Simulation summary

Formula & Case & Functional & Remark & Result \\
\hline
amorphous multicomponent oxide with In, Ga and Zn cations in a mole ratio of 2:1:3 & Zn atom (bonded to 4 O; 2.87 Å from the defect) at an O vacancy holding two H (charge 0; as two H on metals; the missing O was bonded to 3 In and 1 Zn; nearest metals In at 2.0 Å, In at 2.1 Å, Zn at 2.5 Å, In at 2.6 Å and Zn at 3.2 Å) & r²SCAN & such values missed their lab check; a learned potential made the glass; the sign means little, as η is near 1 & ⁶⁷Zn quadrupole coupling constant (C_Q) 25.3 MHz; EFG tensor asymmetry 0.90 \\
amorphous indium-zinc oxide (1:3 In:Zn) & Zn atom (neighbours O at 1.93, 1.96 and 1.96 Å; H at 1.84 Å; nearest metal In at 3.09 Å; 1.84 Å from the defect) at an O vacancy holding one H (charge +1; as H on metal; the missing O was bonded to 1 In and 3 Zn; nearest metals In at 1.8 Å, Zn at 2.1 Å, Zn at 2.2 Å, Zn at 2.2 Å and In at 3.3 Å) & r²SCAN & such values missed their lab check; a learned potential made the glass & ⁶⁷Zn quadrupole coupling constant (C_Q) 25.3 MHz; EFG tensor asymmetry 0.34 \\
amorphous In-Zn oxide (In:Zn = 1:2) & Zn atom (bonded to 4 O; 3.62 Å from the defect) (the higher in coupling of 2 such) at interstitial H (charge -1; as H on metal; nearest metals Zn at 1.7 Å, Zn at 1.7 Å, Zn at 2.6 Å, Zn at 2.7 Å and Zn at 2.9 Å) & LAK on r2SCAN geometries & such values missed their lab check; a learned potential made the glass; usually not the lowest form at this charge; includes a lasting rearrangement of the glass & ⁶⁷Zn quadrupole coupling constant (C_Q) 11.3 MHz \\
amorphous gallium-zinc oxide (1:2 Ga:Zn) & Zn atom (bonded to 4 O; 3.55 Å from the defect) at an O vacancy holding one H (charge +1; as H on metal; the missing O was bonded to 1 Ga and 2 Zn; nearest metals Ga at 1.7 Å, Zn at 2.0 Å, Zn at 2.1 Å, Ga at 3.0 Å and Zn at 3.4 Å) & r²SCAN & such values missed their lab check; a learned potential made the glass & ⁶⁷Zn quadrupole coupling constant (C_Q) 19.2 MHz; EFG tensor asymmetry 0.79 \\
amorphous multicomponent oxide with In, Ga and Zn cations in a mole ratio of 5:1:6 & Zn atom (bonded to 4 O; 3.21 Å from the defect) at interstitial H (charge -1; as H on metal; nearest metals Zn at 1.7 Å, Zn at 1.8 Å, Zn at 2.9 Å, Zn at 2.9 Å and In at 3.1 Å) & LAK on r2SCAN geometries & such values missed their lab check; a learned potential made the glass; usually not the lowest form at this charge & ⁶⁷Zn quadrupole coupling constant (C_Q) 24.0 MHz \\
amorphous gallium-zinc oxide (1:1 Ga:Zn) & Zn atom (bonded to 4 O; 2.33 Å from the defect) at interstitial H (charge +1; as a hydroxyl; nearest metals Zn at 2.3 Å, Zn at 2.4 Å, Zn at 2.4 Å, Zn at 2.6 Å and Ga at 3.6 Å) & r²SCAN & such values missed their lab check; a learned potential made the glass & ⁶⁷Zn quadrupole coupling constant (C_Q) 26.4 MHz; EFG tensor asymmetry 0.06 \\
amorphous indium-zinc oxide (1:5 In:Zn) & Zn atom (bonded to 4 O; to 5 O without the defect; 2.56 Å from the defect) at an O vacancy holding one H (charge +1; as H on metal; the missing O was bonded to 4 Zn; nearest metals Zn at 1.9 Å, Zn at 1.9 Å, Zn at 2.1 Å, Zn at 2.6 Å and Zn at 3.2 Å) & HSE06 on r2SCAN geometries & such values missed their lab check; a learned potential made the glass & ⁶⁷Zn quadrupole coupling constant (C_Q) 39.7 MHz \\
amorphous multicomponent oxide with In, Ga and Zn cations in a mole ratio of 1:1:2 & Zn atom (bonded to 4 O; 3.52 Å from the defect) at an O vacancy (charge 0; the missing O was bonded to 1 In, 1 Ga and 2 Zn; nearest metals Zn at 1.8 Å, In at 1.9 Å, Zn at 1.9 Å, Ga at 2.5 Å and Zn at 3.4 Å) & r²SCAN & such values missed their lab check; a learned potential made the glass; the sign means little, as η is near 1 & ⁶⁷Zn quadrupole coupling constant (C_Q) -12.3 MHz; EFG tensor asymmetry 0.90 \\
amorphous multicomponent oxide with In, Ga and Zn cations in a mole ratio of 3:1:1 & Zn atom (bonded to 5 O; 2.32 Å from the defect) at an O vacancy holding one H (charge +1; as H on metal; the missing O was bonded to 2 In, 1 Ga and 1 Zn; nearest metals Ga at 1.8 Å, Zn at 2.3 Å, In at 2.6 Å, In at 2.9 Å and In at 3.1 Å) & r²SCAN & such values missed their lab check; a learned potential made the glass & ⁶⁷Zn quadrupole coupling constant (C_Q) 17.1 MHz; EFG tensor asymmetry 0.44 \\
amorphous Ga-Zn oxide (Ga:Zn = 1:5) & Zn atom (bonded to 4 O at 1.91 to 2.09 Å), defect-free, quenched sample 4 & LAK on r2SCAN geometries & such values missed their lab check; a learned potential made the glass & ⁶⁷Zn quadrupole coupling constant (C_Q) 27.6 MHz \\
amorphous InGaZnO4 (cooled at 3 K/ps) & Zn atom (bonded to 4 O; 2.52 Å from the defect) at an O vacancy with one H 2.2 Å away (charge -1; as H on metal; the missing O was bonded to 2 Ga and 1 Zn; the metals nearest to the vacant site are Ga at 1.6 Å, Ga at 1.6 Å, Zn at 2.1 Å, Ga at 3.2 Å and Zn at 3.4 Å) & LAK on r2SCAN geometries & such values missed their lab check; a learned potential made the glass; metals trap two of the electrons, and in HSE06 such forms are almost never as stable as charge +1 & ⁶⁷Zn quadrupole coupling constant (C_Q) 36.3 MHz \\
amorphous indium-zinc oxide (2:1 In:Zn) & Zn atom (bonded to 4 O; 2.62 Å from the defect) at interstitial H (charge +1; as a hydroxyl; nearest metals Zn at 2.4 Å, Zn at 2.5 Å, In at 2.6 Å, Zn at 2.6 Å and Zn at 3.0 Å) & HSE06 on r2SCAN geometries & such values missed their lab check; a learned potential made the glass & ⁶⁷Zn quadrupole coupling constant (C_Q) 25.8 MHz \\